First-principles data

r²SCAN run on Ba2Zn(BO3)2 (space group C2/m) finished: bulk elastic modulus = 84 GPa
r2SCAN+rVV10 run on beta-bismuth arsenate finished: bulk elastic modulus = 149 GPa
r²SCAN run on PdAsO4 (space group P2/m) finished: bulk elastic modulus = 169 GPa
r²SCAN run on HfTa2B2C2 (space group P6_3/mmc) finished: bulk elastic modulus = 306 GPa
r²SCAN run on platinum molybdenum sulfide (Pt15MoS16) (space group C2/m) finished: bulk elastic modulus = 154 GPa
PBEsol run on iron niobium oxide (FeNb2O3) (space group P4/mmm) finished: bulk elastic modulus = 219 GPa
r²SCAN run on sodium indate (space group R-3m) finished: bulk elastic modulus = 105 GPa
r²SCAN run on barium bismuth scandium oxide (Ba20Bi3Sc8O28) (space group Pmmm) finished: bulk elastic modulus = 69 GPa